Calculated properties

Within optB88-vdW//rev-vdW-DF2, Cl adatom overlayer on W(110) (1.14 nm² of surface per periodic cell) is found to have an integral formation energy per adsorbate at 0.9 nm⁻², referred to gaseous Cl₂ of -2.82 eV, an integral formation energy per adsorbate at 3.5 nm⁻², referred to gaseous Cl₂ of -2.87 eV, an integral formation energy per adsorbate at 5.3 nm⁻², referred to gaseous Cl₂ of -2.82 eV, an integral formation energy per adsorbate at 7.0 nm⁻², referred to gaseous Cl₂ of -2.67 eV, an integral formation energy per adsorbate at 8.8 nm⁻², referred to gaseous Cl₂ of -2.59 eV and an integral formation energy per adsorbate at 10.5 nm⁻², referred to gaseous Cl₂ of -2.45 eV.

the surface reaction CH₃CHC(O)CHCHCHCH_ads → CH₃CHC(O)CHCHCHC_ads + H_ads on single-crystal Rh(111) was studied in harmonic transition-state theory on rev-vdW-DF2 (remark: this method missed its lab check on barriers), where its 200 °C forward rate constant, log10(k/s⁻¹) equals 10.0, its 300 °C forward rate constant, log10(k/s⁻¹) equals 10.6, its 400 °C forward rate constant, log10(k/s⁻¹) equals 11.0 and its log10 of the site-normalized backward rate constant in s⁻¹ at unit coverages, 300 °C equals 8.7.

Within PBEsol on r²SCAN+rVV10 geometries, substitutional Hf on the Al site at the 180° domain wall lying in the (21-30) plane of wurtzite AlN (inversion domain boundary (IDB*) stepping via migration of its kinks, kink spacing 2½ cells, -2% biaxial strain normal to the polar axis, q = +1, 81 Å² of wall per defect) (remark: not checked against measurements; uncorrected for its images' field, which can attract the wall) is found to have a defect–wall interaction energy, with attraction counted as positive of 0.025 eV and a magnitude of ΔE between the domains on either side of the wall of 0.000 eV.

Gd-doped polar orthorhombic ZrO₂ (Pca2₁) with Gd on 6.25% of cation sites and charge-compensating vacancies on 1.56% of O sites ((001)-oriented film at -1% biaxial strain, single Zr₃₀Gd₂O₆₃ special quasirandom structure) was studied in r²SCAN+rVV10 (remark: not checked against measurements), where its unit-cell parameter a equals 5.224 Å, its b-axis lattice parameter equals 5.037 Å and its lattice parameter c equals 5.160 Å.